HSE06 on r2SCAN geometries gives an added Mo atom in a-SrTiO₃ (charge +2, Fermi level at mid-gap, mean over cells' lowest sites) (remark: not checked against measurements; a learned potential made the glass; charge or spin leaves the guest in some cells) an insertion energy relative to an isolated Mo atom of -4.90 eV.
HSE06 predicts that a Si dangling bond (backed by three O) with B in place of the Si near the interface of SiO2 on Si0.5Ge0.5(001) strained to Si (3.2 Å into the amorphous SiO2 from interface 2) (remark: one site in one model; not checked against measurements) has a passivation reaction energy (negative if exothermic) exchanging atoms with α-rhombohedral B and Si (Fermi level at mid-gap of Si0.5Ge0.5) of -1.14 eV.
HSE06 on r2SCAN geometries gives an In atom (bonded to 6 O; 3.40 Å from the defect) at interstitial H (charge -1; as a hydroxyl; nearest metals Zn at 2.3 Å, In at 2.6 Å, In at 2.6 Å, Zn at 2.9 Å and In at 3.0 Å) in amorphous In-Ga-Zn oxide (In:Ga:Zn = 4:1:1) (remark: such values missed their lab check, which had only other elements; a learned potential made the glass; it may ionize in a larger cell; metals trap two of the electrons, and in HSE06 such forms are almost never as stable as charge +1) a ¹¹⁵In C_Q of -197 MHz.
LDA gives polar orthorhombic (Pca21) Hf₀.₂₅Zr₀.₇₅O₂ with Sr on 3.12% of the cation sites and compensating vacancies on 1.56% of the O sites (stress-free, one quasi-random Zr24Hf7SrO63 cell, lowest unconstrained path found for polarization reversal in 32 formula units) (remark: not checked against measurements) a switching barrier Eb of 29.4 meV per formula unit.